* θ-Al2O3 (space group C2/m), Mg on Al's site next to Mg on Al's site, charge +1, spin 3/2, on the Al site with 4 O at a mean 1.77 Å and the Al site with 6 O at a mean 1.93 Å, about C1 symmetry, nucleus: Mg with 4 O at 1.85 to 1.93 Å, part of the defect, 1.91 Å from the atom with the most spin: PBEsol on HSE06 geometries (remark: the isotropic part lacks core polarization) isotropic HFCC of magnesium-25 2.42 MHz, b(²⁵Mg) = (A∥ − a)/2 -0.04 MHz
* B1 MgO, Mg-site Ga complexed with a Mg-site vacancy, charge 0, spin 1/2, about Cs symmetry, nucleus: Mg with 6 O at 2.01 to 2.23 Å, 2.23 Å from the atom with the most spin: PBEsol on HSE06 geometries (remark: HSE06, which gave the structure, may spread the hole too far; the isotropic part lacks core polarization) isotropic HFCC of magnesium-25 2.70 MHz, b(²⁵Mg) = (A∥ − a)/2 -0.49 MHz
* wurtzite ZnO, Zn-site Cu complexed with Zn-site Mg, charge +1, spin 1, about C1 symmetry, nucleus: Mg with 4 O at 1.95 to 1.97 Å, part of the defect, 3.29 Å from the atom with the most spin: HSE (remark: the isotropic part lacks core polarization) isotropic HFCC of magnesium-25 0.39 MHz, b(²⁵Mg) = (A∥ − a)/2 -0.11 MHz
* hexagonal GaN, Ga-site Be complexed with Ga-site Mg, charge -1, spin 1/2, about C1 symmetry, nucleus: Mg with 4 N at 2.01 to 2.21 Å, part of the defect, 2.21 Å from the atom with the most spin: PBEsol on HSE06 geometries (remark: the isotropic part lacks core polarization) isotropic HFCC of magnesium-25 2.29 MHz, b(²⁵Mg) = (A∥ − a)/2 -1.24 MHz
* anatase (TiO₂), Ti-site Mg complexed with a H interstitial, charge 0, spin 1/2, about Cs symmetry, nucleus: Mg with 6 O at 2.04 to 2.18 Å, part of the defect, 2.18 Å from the atom with the most spin: HSE (remark: this charge is never the stable one; the isotropic part lacks core polarization) isotropic HFCC of magnesium-25 1.47 MHz, b(²⁵Mg) = (A∥ − a)/2 -0.26 MHz
* wurtzite AlN, Al-site Mg complexed with Al-site Si, charge +1, spin 1/2, about C1 symmetry, nucleus: Mg with 4 N at 1.98 to 2.24 Å, part of the defect, 2.24 Å from the atom with the most spin: DD-PBE0 on HSE06 geometries (remark: the isotropic part lacks core polarization) isotropic HFCC of magnesium-25 8.86 MHz, b(²⁵Mg) = (A∥ − a)/2 -1.81 MHz
* 4H-SiC, Si-site Be complexed with Si-site Mg, 4H polytype, charge -1, spin 1/2, on the hexagonal site of Si and the hexagonal site of Si, about C1 symmetry, nucleus: Mg with 4 C at 2.06 to 2.19 Å, part of the defect, 2.17 Å from the atom with the most spin: HSE (remark: may be spin-contaminated; the isotropic part lacks core polarization) isotropic HFCC of magnesium-25 7.42 MHz, b(²⁵Mg) = (A∥ − a)/2 2.64 MHz
* cubic BN, B-site Mg complexed with B-site Mg, charge 0, spin 1, about C2v symmetry, nucleus: Mg with 4 N at 1.81 to 1.86 Å, part of the defect, 1.86 Å from the atom with the most spin, mean of 2 alike: PBEsol on HSE06 geometries (remark: probably depends on the cell's size; a mean over unlike nuclei or directions; the isotropic part lacks core polarization) isotropic HFCC of magnesium-25 2.60 MHz, b(²⁵Mg) = (A∥ − a)/2 -0.50 MHz